SrH<sub>4</sub>N<sub>2</sub> (space group #141), (110) surface plane, thickness t = 5.8 Å by SevenNet-0 (machine-learned potential) => surface energy γ 0.25 J m-2
ScHf<sub>2</sub>Si<sub>2</sub> (space group #127), (100) surface plane, thickness t = 7.0 Å by r2SCAN+SOC => calculated band gap 0.00 eV
Sb4STe5 (space group C2/m), sheet, 2 layers by rSCAN => CBM depth below vacuum 4.36 eV
Ba<sub>2</sub>CuO<sub>4</sub> (space group #139), (001) surface plane, thickness t = 19.1 Å by WC => near-Fermi-level density of states (DOS, window half-width ≈ 0.2 eV) 0.718 states/eV per atom
Ti<sub>3</sub>Ru<sub>2</sub> (space group #123) by r2SCAN+rVV10 => ΔE<sub>f</sub> -0.67 eV per atom
MgSc<sub>2</sub>InN (space group #123), neutral scandium-on-magnesium antisite (ScMg), 30 atoms per supercell by HSE06 => near-Fermi-level density of states (DOS, window half-width ≈ 0.4 eV) 0.193 states/eV per atom
In<sub>6</sub>GaBi (space group #123) by PBEsol => near-Fermi-level density of states (DOS, window half-width ≈ 0.4 eV) 0.464 states/eV per atom
HfSi<sub>3</sub>Ge<sub>3</sub>C<sub>7</sub> (space group #8) by PET-OMAD-S (machine-learned potential) => ΔE<sub>f</sub> 0.10 eV per atom